| Compound | Space group | Case | Functional | Result |
|---|---|---|---|---|
| Bi$_{2}$CuAuO$_{2}$S$_{2}$ | P$\bar{4}$m2 | constrained to the AgCuBi$_{2}$O$_{2}$S$_{2}$ lattice | r2SCAN+D3(BJ) | ⟨d$_{NN}$⟩ 2.439 Å; avg. NN distance at the Au site (8 neighbors) 2.653 Å |
| scandium iron carbide (ScFeC$_{2}$) | Amm2 | under biaxial strain of +1.6% in the (001) plane, other dimensions fixed | PBEsol | ⟨d$_{NN}$⟩ 1.785 Å; minimum distance from Sc to its nearest neighbors 2.447 Å; largest Sc–ligand distance in the first coordination shell 2.858 Å |
| Bi$_{2}$Sn$_{3}$Se$_{3}$Te$_{3}$ | C2/m | under biaxial strain of +3% in the (010) plane, other dimensions fixed | r²SCAN | ⟨d$_{NN}$⟩ 2.999 Å; minimum distance from Sn to its nearest neighbors 2.883 Å; largest Sn–ligand distance in the first coordination shell 3.296 Å |
| intermetallic Sc$_{4}$RuCu$_{2}$Zn | R$\bar{3}$m | constrained to the Sc$_{4}$RuPd$_{2}$Zn lattice | r²SCAN | ⟨d$_{NN}$⟩ 2.779 Å; avg. NN distance at the Cu site (14 neighbors) 3.027 Å |